Formula  Symmetry  System  Functional  Remark  Result  experiment
orthorhombic Cu₂ZnSnS₂Te₂  Fmm2, #42  pressure: 4 GPa  HISS  -  computed lowest direct bandgap 0.965 eV  -
orthorhombic TaAlSn  Imma, #74  -  WC  doubtful: the cell and its end members may not have kept one structure  enthalpy of mixing ΔH_mix from the I4/mcm end members TaSn₂ and TaAl₂ 58.92 meV atom⁻¹  -
Ga4NAs2P  P3m1  -  HSE06 hybrid DFT  -  electronic density of states near the Fermi level (within about 0.2 eV) 0.044 states/eV per atom  -
orthorhombic SiSe₂ (silicon diselenide)  Ibam, #72  in the SiS₂ lattice  HSE06+D3  -  computed bandgap energy 2.56 eV  unstrained SiSe2 (phase not stated): band gap 2.4 eV
Sr3Ga3Ge2SbO14  P321  +3% biaxial strain in the (0001) plane  DFT (PBEsol)  -  mean atomic volume 14.0 A^3/atom  -
trigonal FeIr₂  P3̄m1, #164  -  HISS  doubtful  mean atomic volume 13.8 A^3/atom  -
tetragonal Ba₂RuSnO₆  P4/mmm, #123  -  MACE-MPA-0 (machine-learned potential)  -  mean atomic volume 14.1 A^3/atom  -
YSc2Al2N5  Cm  -  r2SCAN+D3(BJ)  -  me* 0.35 m₀  -
Zr2MoRh  P4/mmm  on the lattice of Zr2MoAg  r2SCAN meta-GGA  -  e-ph resistivity at room temperature (I ∥ ab) 33.23 μΩ·cm; c-axis electron-phonon resistivity at room temperature 35.09 μΩ·cm; λe-ph 0.566; electronic mean free path ℓ at room temperature 4.708 nm  -
TaZn7  Fm-3m  -  DFT (PBEsol)  -  mean atomic volume 14.6 A^3/atom  -
orthorhombic Co₃Al₂Ge  Cmmm, #65  -  rev-vdW-DF2  -  electronic density of states near the Fermi level (within about 0.2 eV) 0.460 states/eV per atom; degree of spin polarisation around EF 44.68 %; maximum spin magnetic moment on a single atom 0.484 μB  -
tetragonal SrMgZnSi₂  I4̄m2, #119  -  SevenNet-l3i5 (machine-learned potential)  -  mean atomic volume 20.7 A^3/atom  -
orthorhombic Mg₂Cu₃Zn₃  Amm2, #38  -  r2SCAN+SOC  -  electronic density of states near the Fermi level (within about 0.2 eV) 0.206 states/eV per atom  -
MgCd3S4  R3m  -  HSE06 hybrid DFT  -  computed lowest direct bandgap 2.450 eV  -
tetragonal SrAg₂P₄  I4/mmm, #139  in the SrPd₂P₄ lattice  DFT (PBEsol)  -  electronic density of states near the Fermi level (within about 0.2 eV) 0.383 states/eV per atom  -
rhombohedral Cd₃HgTe₄  R3m, #160  pressure: 0.5 GPa  HSE06 hybrid DFT  without LO-TO splitting  maximum zone-center phonon frequency (no LO-TO splitting) 157 1/cm  -